Calculated properties

Crystal & Space group & Method & Remark & Calculated energy band gap [eV] \\
\hline
hexagonal CuHo₃S₇Sn & No. 173 & HSE06 & 4f levels left out & 2.51 \\
hexagonal Mo₃O₁₂Rb₂Se & No. 173 & HSE06 & - & 3.81 \\
Rb2NaVBr6 & Fm-3m & HSE06 & - & 2.58 \\
Fe6Ge2Si & P-62m & HSE06 & - & 0.00 \\
Nb3O8 & Pmma & HSE06 & - & 0.00 \\
Cs3Pb2NpS6 & C2/m & HSE06 & - & 1.47 \\
trigonal BaGaSb & No. 156 & HSE06 & - & 0.39 \\
triclinic Au₇MnPd₄ & No. 2 & r²SCAN & - & 0.00 \\
triclinic Ag₃Br₂Cl₆Co & No. 2 & HSE06 & - & 0.07 \\
tetragonal BeTe₂Zn & No. 122 & GW (G0W0 from r²SCAN) & - & 3.16 \\
triclinic CrO₂₄P₆Sn₂V₃ & No. 1 & r²SCAN+U & - & 0.37 \\
monoclinic F₇Li₂Tc & No. 15 & r²SCAN & - & 2.19 \\